compound & case & method & remark & ΔΦ$_{Bn}$ (top interface, vs. stoichiometric interface) [eV] \\
\hline
shorted FeCAP made of (001)-oriented Pca21 Hf$_{0.5}$Zr$_{0.5}$O$_{2}$ and W(110) electrodes & 8 cation planes thick, ordered alloy, bcc W strained to fit the film, abrupt single-domain model, polarization counted from cubic fluorite, with 1/2 O removed for each outermost cation at its top interface, polarized toward the top interface & RPBE on r2SCAN+rVV10 geometries & not checked against measurements & -0.77 \\
shorted MIM capacitor with a wurtzite Al$_{0.67}$Sc$_{0.33}$N(0001) dielectric and Pt(111) electrodes & 8 cation planes thick, ordered alloy with zigzag chains of the rarer cation, fcc Pt strained to fit the film, abrupt single-domain model, with Mg in place of all the outermost cations at its top interface, polarized away from the top interface & r2SCAN+rVV10 & not checked against measurements & 0.30 \\
shorted FeCAP made of (111)-oriented Pca21 Hf$_{0.5}$Zr$_{0.5}$O$_{2}$ and Ru(0001) electrodes & 6 cation planes thick, ordered alloy, hcp Ru strained to fit the film, abrupt single-domain model, polarization counted from cubic fluorite, with Nb in place of all the outermost cations and 1/2 O added for each outermost cation at its top interface, polarized toward the top interface & r2SCAN+rVV10 & not checked against measurements; the film became distorted at an interface & -0.24 \\
a shorted capacitor of polar (Pca21) Hf0.5Zr0.5O2 (001) between Mo(110) electrodes & 8 cation planes thick, ordered alloy, bcc Mo strained to fit the film, abrupt single-domain model, polarization counted from cubic fluorite, with 1/2 O added and 1/2 H added for each outermost cation at its top interface, polarized toward the top interface & RPBE on r2SCAN+rVV10 geometries & not checked against measurements & 0.09 \\
shorted SrRuO$_{3}$(001)/BaTiO$_{3}$(001)/SrRuO$_{3}$(001) MFM stack (tetragonal P4mm ferroelectric, RuO$_{2}$ electrode termination) & 17 cation planes thick, ending in BaO, cubic perovskite SrRuO3 strained to fit the film, abrupt single-domain model, with La in place of all the outermost cations at its top interface, polarized away from the top interface & PBEsol on r2SCAN+rVV10 geometries & not checked against measurements; sensitive to spin; a band edge is near the Fermi level in r2SCAN+rVV10, so carriers may spill into the film; sensitive to spin in the reference capacitor & -0.58 \\
a shorted capacitor of tetragonal (P4mm) PbTiO3 (001) between Pt(001) electrodes & 17 cation planes thick, ending in PbO, fcc Pt strained to fit the film, single domain, with Ba in place of all the outermost cations at its top interface, polarized toward the top interface & PBEsol on r2SCAN+rVV10 geometries & not checked against measurements; carriers spilled into the film in r2SCAN+rVV10, so barriers and fields reflect a pinned band edge, not the interface & -0.86 \\
shorted MIM capacitor with a wurtzite Al$_{0.67}$Sc$_{0.33}$N(0001) dielectric and Al(111) electrodes & 8 cation planes thick, ordered alloy with zigzag chains of the rarer cation, fcc Al strained to fit the film, abrupt single-domain model, with 1 N added for each outermost cation at its top interface, polarized toward the top interface & RPBE on r2SCAN+rVV10 geometries & not checked against measurements; an electrode reconstructed; a band edge is near the Fermi level in r2SCAN+rVV10, so carriers may spill into the film; an electrode reconstructed in the reference capacitor & -1.02 \\